| Crystal | Symmetry | Case | Functional | Remark | Result |
|---|---|---|---|---|---|
| wurtzite GaN | P63mc | As on N's site next to Mn on Ga's site | HSE06 | - | binding energy (positive if they attract) (As_N(0) + Mn_Ga(+2) → As_N–Mn_Ga(+2)) 1.14 eV; binding energy (positive if they attract) (As_N(0) + Mn_Ga(+1) → As_N–Mn_Ga(+1)) 1.13 eV; binding energy (positive if they attract) (As_N(0) + Mn_Ga(0) → As_N–Mn_Ga(0)) 0.89 eV; binding energy (positive if they attract) (As_N(0) + Mn_Ga(-1) → As_N–Mn_Ga(-1)) 0.01 eV |
| Ca1 Mg3 N4 Si1 | I4₁/a, #88 | silicon vacancy (V(Si)) | HSE06 | - | transition level above valence band (-3/-4) 2.47 eV; transition level below conduction band (-3/-4) 1.23 eV |
| RbDyS2 | R-3m | P on S's site | HSE06 | further charges may be stable; 4f levels left out | transition level above valence band (+3/+1) 0.63 eV; transition level below conduction band (+3/+1) 2.56 eV; transition level above valence band (+1/0) 1.05 eV; transition level below conduction band (+1/0) 2.14 eV; transition level above valence band (0/-1) 1.31 eV; transition level below conduction band (0/-1) 1.89 eV |
| 2H-WSe₂ | P6₃/mmc, #194 | vacancy–vacancy complex (V(W)–V(Se)) | r2SCAN | a lower state of v_Se–v_W(-1) may be missing | transition level above valence band (0/-1) 0.36 eV |
| B-type Sc₂O₃(20-1) surface | C2/m, #12 | terminated by O over O and 2 Sc | r2SCAN | - | theoretical gap at face 4.05 eV |
| Fe7 N2 Sn1(101) surface | P4/mmm, #123 | terminated by FeSn over Fe₂N and, on the other side, terminated by Fe₂N over 2 Fe | r2SCAN | - | mean surface energy 1.55 J/m²; mean tensile surface stress averaged over directions 1.6 N/m |
| Si | - | silicon–tellurium complex (Siᵢ–Te(Si)) | r2SCAN | the host may rearrange around Te_Si–Si_i(0) | binding energy (positive if they attract) (Te_Si(0) + Si_i(0) → Te_Si–Si_i(0)) 1.90 eV |
| Bi1 Lu1 O3(001) surface | Pnma, #62 | terminated by 2 O over O, from the bulk band edges | HSE06 | - | ionization potential 5.42 eV |
| Al1 Ba2 O5 Y1(10-1) surface | P2₁/c, #14 | terminated by half a layer of Ba over Ba, O, O, YO₂, Al₂O₂, YO₂, O, O, Ba and 2 Ba | r2SCAN | - | outer atoms move out from slab middle (Ba) -0.19 Å |
| Ba1 H3 Na1 Pd1 | P6₃/mmc, #194 | sodium vacancy (V(Na)) | HSE06 | further charges may be stable | transition level above valence band (+1/-1) 0.60 eV; transition level below conduction band (+1/-1) 1.74 eV |
| Ag1 Ir1 O8 S2 | C2/m, #12 | substitutional nitrogen impurity at the oxygen site (N(O)), on the 8j site with fractional coordinates 0.02, 0.26, 0.29 | r2SCAN with HSE06 band edges | - | transition level above valence band (+1/0) 0.52 eV; transition level below conduction band (+1/0) 3.11 eV; transition level above valence band (0/-1) 1.83 eV; transition level below conduction band (0/-1) 1.80 eV |
| C₂H₃KS₃ | P2₁/c, #14 | - | HSE06 | - | theoretical layer band gap 3.44 eV |
| C₂H₅LiO₂ | Pbca, #61 | - | r2SCAN+rVV10 | - | theoretical layer band gap 5.02 eV; theoretical layer least direct gap 5.15 eV |
| zinc-blende BeSe | F-43m, #216 | substitutional lithium impurity at the beryllium site (Li(Be)) | r2SCAN with HSE06 band edges | further charges may be stable | transition level above valence band (0/-1) 0.75 eV; transition level below conduction band (0/-1) 2.74 eV |
| Er6CoBr10 | P-1 | (010) surface, ending in Br over Br and Er | r2SCAN+rVV10 | 4f levels left out | theoretical gap at face 0.26 eV |
| beta-BiFeO₃(100) surface | - | terminated by 2 O over Bi | r2SCAN+U | - | outer atoms move out from slab middle (O) -0.20 Å |
| O5 Ti2 V1(132) surface | C2/c, #15 | terminated by O5 Ti2 V1 over O5 Ti2 V1 | r2SCAN+U | - | tensile surface stress averaged over directions -0.7 N/m |
| Cl4 Nb1(100) surface | C2/m, #12 | terminated by Cl over Cl and 2 Cl, from the bulk band edges | r2SCAN+rVV10 | - | electron affinity 5.37 eV |
| β-Si3N4 | P63/m | Ge on Si's site | DD-RSH-CAM | - | transition level above valence band (0/-2) 5.60 eV; transition level below conduction band (0/-2) 1.31 eV |
| NiW₀.₈₇₅Mo₀.₁₂₅O₄ | P2/c, #13 | configurationally random alloy | r2SCAN+U | - | mean nearest neighbour distances (W–O) 1.94 Å; mean nearest neighbour distances (Mo–O) 1.94 Å |
| S3 Sr2 Zn1 | Pnma, #62 | hydrogen interstitial (Hᵢ), growth conditions giving the lowest defect formation energy | r2SCAN with HSE06 band edges | - | formation energy with Fermi level at valence band top (charge +1) -0.04 eV; formation energy with Fermi level at valence band top (charge -1) 3.73 eV |
| 2H-MoS₂ | - | substitutional zinc impurity at the molybdenum site (Zn(Mo)) | r2SCAN+rVV10 with HSE06 band edges | further charges may be stable | transition level above valence band (0/-1) 0.37 eV; transition level below conduction band (0/-1) 1.11 eV; transition level below conduction band (-1/-2) 0.43 eV |
| Ca4 O20 Si4 Ti3 Zr1(01-1) surface | P-1, #2 | terminated by O over O and Ca₂Si₂O₂ | r2SCAN | - | outer atoms move out from slab middle (O) -0.38 Å |
| wurtz-stannite Ag₂CdSiS₄ | - | silicon vacancy (V(Si)), growth conditions giving the lowest defect formation energy | r2SCAN with HSE06 band edges | further charges may be stable | formation energy with Fermi level at valence band top (charge +2) 0.92 eV; formation energy with Fermi level at valence band top (charge +1) 1.53 eV; formation energy with Fermi level at valence band top (charge 0) 2.43 eV; formation energy with Fermi level at valence band top (charge -1) 3.25 eV; formation energy with Fermi level at valence band top (charge -2) 4.50 eV; formation energy with Fermi level at valence band top (charge -3) 6.18 eV |
| Cu1 I2 O6(100) surface | P2₁, #4 | terminated by O over O and O, from the bulk band edges | r2SCAN | - | electron affinity 5.59 eV |
| Co1 Hf4 P1(100) surface | P4/mcc, #124 | terminated by Hf over Hf and Co | r2SCAN | - | work function 3.62 eV |
| Ag2 Ge2 Pr1 | I4/mmm, #139 | neutral silver vacancy (V(Ag)), Ag-rich growth conditions | r2SCAN | - | formation energy 0.56 eV |
| Sr2CaO3 | P-3m1 | La on Ca's site, in the growth that favours it most | r2SCAN with HSE06 band edges | - | formation energy with Fermi level at valence band top (charge +1) -4.13 eV; formation energy with Fermi level at valence band top (charge 0) 0.72 eV |
| orthorhombic LaScO₃ | - | substitutional fluorine impurity at the oxygen site (F(O)), Wyckoff 4c, x = 0.47, y = 0.25, z = 0.6, in the chemical potential limit that most favors the defect | r2SCAN with HSE06 band edges | further charges may be stable | formation energy with Fermi level in mid gap -1.25 eV |
| sinoite (Si₂N₂O) | - | hydrogen–vacancy complex (Hᵢ–V(Si)) | r2SCAN | the host may rearrange around v_Si–H_i(0); the host may rearrange around v_Si–H_i(-1); v_Si–H_i(0) may not be converged | metastable transition level above valence band (0/-1) 1.37 eV |
| beta′-TaRu(100) surface | - | terminated by Ta over Ru | r2SCAN | - | work function 4.16 eV |
| Ba3 P4 Sn2 | P2₁/c, #14 | neutral tin vacancy (V(Sn)), 4e (0.32, 0.74, 0.89), Sn-rich environment | r2SCAN+rVV10 | ends as P on Sn's site beside a vacancy of P | change of net moment 0.0 μB |